First-principles data

MgNi5P2 (space group Immm) / SevenNet-0 (machine-learned potential) / bulk modulus B: 157 GPa
Ca5Ag (space group P4/mmm) / DFT (PBEsol) / bulk modulus B: 22 GPa
In3Ga3STe5 (space group Cm) / rVV10 / bulk modulus B: 23 GPa
TaMoAs2 (space group P-3m1) / DFT (PBEsol) / bulk modulus B: 193 GPa
RbKPtTe2 (space group Imm2) / DFT (PBEsol) / bulk modulus B: 25 GPa
Mg4HgSeTe4 (space group I-4) / r2SCAN meta-GGA / bulk modulus B: 40 GPa
Ir2PdNi (space group R-3m) / MACE-MPA-0 (machine-learned potential) / bulk modulus B: 286 GPa
KScTeS (space group C2/m) / MACE-MPA-0 (machine-learned potential) (remark: doubtful: the cells may differ in a second way, such as a distortion that only some of them made, so their differences needn't come from the stated change) / bulk modulus B: 31 GPa
Li2BaSiSTeSe2 (space group Cm) / r2SCAN meta-GGA / bulk modulus B: 34 GPa
SrCaCu2P2 (space group P-3m1) / DFT (PBEsol) / bulk modulus B: 78 GPa
Sr5CaO6 (space group C2/m) / DFT-LDA / bulk modulus B: 110 GPa
BaCuBiTe3 (space group P2_1/m) / PET-OMat-S+D3(BJ) (machine-learned potential) / bulk modulus B: 32 GPa